Computed values

GeSe2 [Fdd2], interstitial H atom (H_{i}) by HSE06 (remark: further charges may be stable) → (+1/-1) charge transition level above the VBM 1.68 eV, (+1/-1) charge transition level below the CBM 0.80 eV
GaN, F–Li complex (F_{N}–Li_{Ga}) by r²SCAN → (+1/0) charge transition level above the VBM -0.05 eV
GaNbO4 [C2/m], N substitutional on O (N_{O}), 4i position, fractional coordinates 0.36, 0, 0.3 by HSE06 → (+1/0) charge transition level above the VBM 1.20 eV, (+1/0) charge transition level below the CBM 3.92 eV, (0/-1) charge transition level above the VBM 2.19 eV, (0/-1) charge transition level below the CBM 2.93 eV
Ca3Al2As4 [C2/c], vanadium substitutional on Al by HSE06 → (0/-1) charge transition level above the VBM 0.95 eV, (0/-1) charge transition level below the CBM 0.78 eV, (-1/-2) charge transition level above the VBM 1.69 eV, (-1/-2) charge transition level below the CBM 0.04 eV
ordered Mg0.25Hg0.5Cd0.25Te [I-42m], Li substitutional on Cd (Li_{Cd}) by r2SCAN+rVV10 with HSE06 band edges → (0/-1) charge transition level above the VBM 0.03 eV, (0/-1) charge transition level below the CBM 1.08 eV
Ba2Ge2Te5 [Pna21], As substitutional on Te (As_{Te}), at (0.06, 0.68, 0.95), Wyckoff 4a by HSE06 → (0/-1) charge transition level above the VBM 0.33 eV, (0/-1) charge transition level below the CBM 1.02 eV
chalcopyrite CuBS2, antisite B on the S sublattice (B_{S}) by HSE06 (remark: further charges may be stable) → (0/-1) charge transition level above the VBM 0.97 eV, (0/-1) charge transition level below the CBM 1.79 eV, (-1/-3) charge transition level above the VBM 2.46 eV, (-1/-3) charge transition level below the CBM 0.31 eV
monoclinic HfO2 [P21/c], Mg on Hf's site next to S on O's site by r²SCAN (remark: Mg_Hf–S_O(+6) may not be converged; Mg_Hf–S_O(+4) may not be converged) → (+6/+4) charge transition level above the VBM -0.13 eV
Mg2ZnTe3 [Cc], interstitial Mg (Mg_{i}) by HSE06 (remark: further charges may be stable) → (+2/+1) charge transition level above the VBM 2.32 eV, (+2/+1) charge transition level below the CBM 0.61 eV, (+1/0) charge transition level above the VBM 2.52 eV, (+1/0) charge transition level below the CBM 0.41 eV
CsDyS4 [P4/nbm], interstitial H atom (H_{i}) by HSE06 (remark: 4f levels left out) → (+1/-1) charge transition level above the VBM 0.43 eV, (+1/-1) charge transition level below the CBM 1.56 eV
NaCl-type KH, Sr substitutional on K (Sr_{K}) by r2SCAN with HSE06 band edges → (+1/0) charge transition level above the VBM 4.28 eV, (+1/0) charge transition level below the CBM 0.22 eV
NaGaO2 [Pna21], Ga on Na's site by HSE06 (remark: further charges may be stable) → (+2/0) charge transition level above the VBM 3.44 eV, (+2/0) charge transition level below the CBM 1.22 eV
BaZrN2 [P4/nmm], interstitial N (N_{i}) by HSE06 → (+1/0) charge transition level above the VBM 1.16 eV, (+1/0) charge transition level below the CBM 0.91 eV, (0/-1) charge transition level above the VBM 1.30 eV, (0/-1) charge transition level below the CBM 0.77 eV
hexagonal La2O3 [P-3m1], Ag substitutional on La (Ag_{La}) by DD-RSH-CAM (remark: further charges may be stable) → (+2/+1) charge transition level above the VBM 1.91 eV, (+2/+1) charge transition level below the CBM 4.39 eV, (+1/-2) charge transition level above the VBM 2.13 eV, (+1/-2) charge transition level below the CBM 4.16 eV, (-2/-4) charge transition level above the VBM 5.69 eV, (-2/-4) charge transition level below the CBM 0.61 eV
SrSi7P10 [P1], P on Si's site, site 1a at 0.67 0.38 0.17 by HSE06 (remark: further charges may be stable) → (+1/-1) charge transition level above the VBM 1.18 eV, (+1/-1) charge transition level below the CBM 0.19 eV
YSc2N3 [P-3m1], O substitutional on N (O_{N}), Wyckoff position 2d (1/3, 2/3, 0.82) by HSE06 → (+1/0) charge transition level above the VBM 0.91 eV, (+1/0) charge transition level below the CBM 0.00 eV